Q: What does r²SCAN+rVV10 give for tetragonal Mg2Pd2GeTe (space group P-4m2)?
A: The B_0 is 89 GPa.

Q: What does r²SCAN+rVV10 give for monoclinic Sb2SiO5 (space group C2/c)?
A: The B_0 is 70 GPa.